When a Zn atom (bonded to 5 O; 3.64 Å from the defect) at an O vacancy with one H 3.9 Å away (charge -1; as H on metal; the missing O was bonded to 1 In and 2 Ga; the metals nearest to the vacant site are In at 1.4 Å, Ga at 1.7 Å, Zn at 2.2 Å, Ga at 2.8 Å and Zn at 3.6 Å) in amorphous phase of In-Ga-Zn-O with 1:2:1 cation stoichiometry is calculated with LAK on r2SCAN geometries (remark: such values missed their lab check; a learned potential made the glass; metals trap two of the electrons, and in HSE06 such forms are almost never as stable as charge +1), the electric quadrupole interaction constant C_Q(⁶⁷Zn) is -23.7 MHz. We ran r²SCAN on a Zn atom (with a share of the trapped electrons; neighbours O at 1.94 and 2.05 Å; H at 1.69 Å; nearest metal Ga at 2.46 Å; 1.45 Å from the defect) at an O vacancy with one H 2.2 Å away (charge -1; as H on metal; the missing O was bonded to 1 In, 1 Ga and 2 Zn; the metals nearest to the vacant site are Zn at 1.4 Å, Ga at 1.5 Å, Zn at 2.0 Å, In at 2.4 Å and Zn at 3.4 Å) in amorphous phase of In-Ga-Zn-O with 4:2:3 cation stoichiometry (remark: such values missed their lab check; a learned potential made the glass; it may ionize in a larger cell; metals trap two of the electrons, and in HSE06 such forms are almost never as stable as charge +1) and found that its electric quadrupole interaction constant C_Q(⁶⁷Zn) is 11.5 MHz and its asymmetry parameter η of the electric field gradient tensor is 0.64. We ran LAK on r2SCAN geometries on a Zn atom (bonded to 5 O; 3.40 Å from the defect) at interstitial H (charge -1; as a hydroxyl; nearest metals Zn at 2.5 Å, Zn at 2.6 Å, Zn at 2.7 Å, Zn at 2.8 Å and Zn at 2.9 Å) in Ga-Zn-O in the amorphous phase (Ga:Zn at. ratio 1:5) (remark: such values missed their lab check; a learned potential made the glass; metals trap two of the electrons, and in HSE06 such forms are almost never as stable as charge +1; includes a lasting rearrangement of the glass; the sign means little, as η is near 1) and found that its electric quadrupole interaction constant C_Q(⁶⁷Zn) is -19.8 MHz. When a Zn atom (bonded to 4 O at 1.93 to 2.03 Å) (the higher in coupling of 2 such) in amorphous In-Ga-Zn oxide (In:Ga:Zn = 1:3:6) (defect-free, quenched sample 8) is calculated with r2SCAN with semicore states (remark: such values missed their lab check; a learned potential made the glass), the electric quadrupole interaction constant C_Q(⁶⁷Zn) is 26.9 MHz.